Calculated properties

We ran LDA on the (100) facet of ScAu3 (Pmmn) (4.8 Å film) and found that its mean density of states in a window of roughly ±0.2 eV centred on EF is 0.507 states/eV per atom.

When the (11-20) facet of CaZnAsH (R-3m) (6.1 Å film) is calculated with HSE06, the surface energy per unit area is 0.70 J/m^2.